crystal, space group, method, formation energy [eV per atom]
MoPNSe3, C2/m, r²SCAN+rVV10, -0.45
Mg2NiP2, Immm, r²SCAN+rVV10, -0.43
GeS5, P1, r²SCAN+rVV10, -0.14
Ga3S7, Pc, r²SCAN+rVV10, -0.58